Simulation summary

Task: estimate the DFT (r2SCAN) result for Hf3Fe4P4 (Immm).
Answer: V_zz(Fe) -2.24 ×10²¹ V/m² and η_Q(Fe) 0.02

Task: estimate the DFT (r2SCAN) result for Ru2NbGe (I4/mmm).
Answer: V_zz(Ru) 3.45 ×10²¹ V/m², η_Q(Ru) 0.00, magnitude of C_Q(Ru) 38.3 MHz, Ru NQR frequency ν_NQR (highest line) 11.5 MHz, V_zz(Nb) -1.69 ×10²¹ V/m² and η_Q(Nb) 0.00

Q: What does r2SCAN+rVV10 give for ScInSnF6 (#156)?
A: The V_zz(Sc) is 2.89 ×10²¹ V/m², the η_Q(Sc) is 0.00, the magnitude of C_Q(Sc) is 15.4 MHz, the Sc NQR frequency ν_NQR (highest line) is 3.29 MHz, the V_zz(In) is -7.44 ×10²¹ V/m² and the η_Q(In) is 0.00.

Q: What does r2SCAN+rVV10 give for Li2PtI6 (#148)?
A: The V_zz(Li) is 0.008 ×10²¹ V/m², the η_Q(Li) is 0.00, the magnitude of C_Q(Li) is 0.0076 MHz, the Li NQR frequency ν_NQR (highest line) is 0.0038 MHz, the V_zz(I) is 77.5 ×10²¹ V/m² and the η_Q(I) is 0.07.